DFT results

Ni2PdPtCo4 [Cmmm], pressurized to 10 GPa by r2SCAN => aggregate compressional wave velocity V_P 5.747 km/s, isotropic aggregate V_S 2.908 km/s, elastic Debye temperature θ_D 429.9 K
rock salt GaP [Fm-3m] by PET-MAD-S 1.6 (machine-learned potential) => aggregate compressional wave velocity V_P 5.837 km/s, isotropic aggregate V_S 3.305 km/s, elastic Debye temperature θ_D 428.2 K; vs measured: GaP (F-43m): longitudinal speed of sound = 6.32 km/s (298 K), transverse speed of sound = 3.75 km/s, Debye temperature = 446 K (300 K)